Calculated properties

We ran RPBE on Pr13In4As10 [Immm] and found that its H adsorption energy (RPBE) is -0.41 eV.
When K2Sc3Zr6O4N8 [#8] is calculated with r2SCAN, the E_form is -2.29 eV per atom.
When Cs2Hf15Al3Bi6 [#164] is calculated with r²SCAN+rVV10, the magnetization M is 0.00 Bohr magnetons per atom.
We ran HSE06 on Na18MnV5Cl36 [#3] and found that its E_form is -1.79 eV per atom.
When ferric orthophosphate [#2] is calculated with r²SCAN+U+rVV10, the E_form is -2.17 eV per atom. Experiment gives FePO4 (phase not stated) a formation enthalpy of -299.6 kcal/mol (298 K).
We ran r²SCAN+rVV10 on silver chromium thiophosphate [#13] and found that its maximum local magnetic moment is 2.70 μB, its saturation magnetic polarisation J_s is 0.00 T and its energy of the lowest non-ferromagnetic order relative to the ferromagnetic state is -33 meV per magnetic atom.
When the (10-17) surface of BiAl(BO3)2 [R-3] is calculated with r2SCAN, the γ_surf is 0.75 J/m2.
We ran r2SCAN on Hf4C3N [#221] and found that its V/N is 12.2 Å³ per atom.
We ran r²SCAN+rVV10 on Sc7Sb3Te6 [P-31m] and found that its computed E_gap is 0.00 eV.
We ran r2SCAN on a (11-20)-oriented surface of ordered MnCoNiSn0.5Ge0.5 [#166] and found that its γ_surf is 1.58 J/m2.
We ran r²SCAN+rVV10 on NaGaO2 [R-3m] and found that its magnetization M is 0.00 Bohr magnetons per atom.
When K6TaNb5O18 [#6] is calculated with r2SCAN, the magnetization M is 0.00 Bohr magnetons per atom.